First-principles data

B3LYP run on ordered Mg0.75Zn0.25O in Cmmm, biaxially strained by +2% in the (001) plane, cell otherwise fixed finished: computed band gap Eg = 5.35 eV
r²SCAN run on NiAuCu2Sn8 in I4/mmm finished: computed band gap Eg = 0.00 eV
GW (G0W0 from r2SCAN) run on β-trigermanium tetranitride, (10-10) plane strained biaxially by -2% finished: computed band gap Eg = 4.26 eV
DFT-LDA run on intermetallic Pt4Pb in I4/m finished: computed band gap Eg = 0.00 eV
HSEsol run on Ag2InSnSb2 (silver indium tin antimonide) in R3m, -2.25% strain applied along the [0001] axis finished: computed band gap Eg = 0.00 eV
DD-r2SCANH run on Li2AlRhO4 (lithium aluminum rhodium oxide) in P2/m finished: computed band gap Eg = 4.49 eV
GGA-PBEsol run on In2GaP3 (indium gallium phosphide) in I-4m2, at 8 gigapascals finished: computed band gap Eg = 1.19 eV
HSE run on ordered Mg0.2Zn0.8Te0.8Se0.2 in I-4 finished: computed band gap Eg = 2.36 eV